| compound | space group | system | theory | remark | result |
|---|---|---|---|---|---|
| WSi₂ | I4/mmm, no. 139 | interstitial nitrogen diffusion | r2SCAN+rVV10 on rescaled r2SCAN geometries | not checked against measurements | migration barrier for diffusion in three dimensions (without zero-point energy) 1.56 eV; migration barrier for diffusion in three dimensions (with zero-point energy from r2SCAN) 1.50 eV |
| RhAl | Pm3̄m, no. 221 | interstitial iodine diffusion | r2SCAN+rVV10 on rescaled r2SCAN geometries | not checked against measurements; the small cell strains the interstitial, raising its energy; the small cell strains the saddle, raising its energy | migration barrier for diffusion in three dimensions (without zero-point energy) 0.73 eV; migration barrier for diffusion in three dimensions (with zero-point energy from r2SCAN) 0.72 eV |
| Ni3Al | Pm-3m | P migration by the interstitial mechanism, on the way P takes a site of Ni and pushes that atom out | r²SCAN | not checked against measurements; run without spin, though r2SCAN would give the crystal moments | migration barrier for diffusion in three dimensions (without zero-point energy) 1.74 eV; migration barrier for diffusion in three dimensions (with zero-point energy) 1.69 eV |
| Ti₂N | P4₂/mnm, no. 136 | interstitial iodine diffusion | RPBE on rescaled r2SCAN geometries | not checked against measurements; the lowest interstitial has a host atom off its site, which may take a high barrier to reach; in the undisturbed crystal it would dissolve less, bind to vacancies more strongly and perhaps move faster; the small cell strains the interstitial, raising its energy; the small cell strains the saddle, raising its energy; reaching this path from the most stable site may cost more | migration barrier for diffusion in three dimensions (without zero-point energy) 1.89 eV; migration barrier for diffusion in three dimensions (with zero-point energy from r2SCAN) 1.88 eV |